Computed values

DFT-LDA run on ordered Sn₀.₂₅Si₀.₂₅Ge₀.₅ (R3m, no. 160), bismuth incorporated on the tin sublattice, +3% biaxial strain in the (0001) plane (cubic {111}), 1 in 7 substituted (remark: doubtful: it includes the strain energy of another functional's geometry) finished: substitution energy = 0.65 eV
GGA-PBE run on Ru3IrNi2Al6 (P4mm), Cu substituting for Ni (site 2 of 2), 1 in 4 (remark: doubtful: it includes the strain energy of another functional's geometry) finished: substitution energy = 0.72 eV